{"compound": "diamond cubic Si", "system": "defect pair of substitutional aluminum and an oxygen interstitial defect, charge -1, C1 but nearly Cs symmetry, local vibrational mode: the 2nd highest of 2", "method": "r2SCAN", "harmonic ¹⁶O → ¹⁸O isotope shift for the defect O atom [cm⁻¹]": -2.9, "²⁸Si→³⁰Si isotope shift of the harmonic frequency for one Si atom 1.59 Å from the defect's O [cm⁻¹]": -8.4}